Crystal, Symmetry, Case, Theory, Remark, Result
zincblende GaBi, -, -, PET-OMat-S (machine-learned potential), -, average volume per atom 33.9 Å^3/atom
CuIn, "Pm-3m, No. 221", -, PBE+D3(BJ), -, electronic DOS in a window of about ±0.2 eV centered on the Fermi energy 0.392 states/eV per atom; energy difference ΔE with respect to the P3m1 phase -86.36 meV per atom
MgAlPO5, "P2_1/c, No. 14", sheared by +1.12% between the [010] and [001] axes, DFT-PBEsol, -, average nearest-neighbor distance ⟨dNN⟩ 1.651 Å; shortest bond length from P to its first coordination sphere 1.538 Å; maximum first-shell bond length around phosphorus 1.548 Å
GeNi4O7, "P6_3, No. 173", -, DFT (r2SCAN), -, maximum spin magnetic moment on a single atom 1.640 μ_B
TaWCo6, "P4/mmm, No. 123", (001)-plane biaxial strain: -0.8%, DFT (r2SCAN), -, average volume per atom 11.4 Å^3/atom
Co3Ag3Sn2, "Pmm2, No. 25", (100)-plane biaxial strain: -1%, PET-OMat-S (machine-learned potential), -, average volume per atom 16.2 Å^3/atom
Fe2Co, "Fmmm, No. 69", -, DFT-PBEsol, -, maximum first-shell bond length around cobalt 2.425 Å
3C-Ag, -, -, WC, -, electronic DOS in a window of about ±0.2 eV centered on the Fermi energy 0.276 states/eV per atom; average Fermi velocity 13.89 10⁵ m/s
Ag2Pb, "P6/mmm, No. 191", -, PBE+D3(BJ), -, enthalpy of formation 0.15 eV per atom
V6PtPd, "Pm-3, No. 200", (001)-plane biaxial strain: +0.75%, MACE-MPA-0 (machine-learned potential), -, strain-induced change in total energy 1.463 meV per atom; mean in-plane normal stress in the tension-positive convention 2.199 GPa
LaPdFeGe2, "F222, No. 22", -, DFT (r2SCAN), -, electronic DOS in a window of about ±0.4 eV centered on the Fermi energy 0.568 states/eV per atom; maximum spin magnetic moment on a single atom 2.779 μ_B
GeSSe, -, "two-dimensional (2D) nanosheet, in the unit cell of SnSSe", DFT-PBE, -, ionization potential (IP) 6.57 eV
GaPO4, "I-4, No. 82", -, DFT-PBEsol, doubtful: it includes the strain energy of another functional's geometry, energy difference ΔE with respect to the C2221 phase -2.70 meV per atom
ordered GeS0.5Se0.5, -, two-dimensional (2D) nanosheet, HSE06@PBE, -, ionization potential (IP) 5.08 eV
ordered Ta0.5Nb0.5VO5, "Pm, No. 6", -, DFT-PBE, -, calculated band gap 1.67 eV
Co2Ir, "I4/mmm, No. 139", -, MACE-MPA-0 (machine-learned potential), not the ground state, C44 163.8 GPa; Poisson's ratio (Hill) 0.272; longitudinal wave speed cL in a polycrystal 5.602 km s⁻¹; aggregate shear-wave velocity VS 3.137 km s⁻¹; θD^el 450.1 K